First-principles data

At the DFT-LDA level, COSe (space group R3m) (under an applied pressure of 4 GPa) shows a volume of 16.2 Å3/atom.

At the DFT-LDA level, C3I3Sb3 (space group R-3c) (under an applied pressure of 3 GPa) shows a mh* (harmonic average over directions) of 0.653 m_e.

According to DFT (PBEsol), FeCo4Pt8 (space group C2/m) (under an applied pressure of 8 GPa) has a spin polarization near EF of -34.30 % and a maximum local spin moment of 2.984 Bohr magnetons.

At the DFT (PBEsol) level, TiV2CrN4 (space group Cmmm) (remark: doubtful) shows a D(E) averaged from about 0.2 eV below to about 0.2 eV above EF of 0.795 states/eV per atom, a spin polarization near EF of -1.65 % and a maximum local spin moment of 1.670 Bohr magnetons.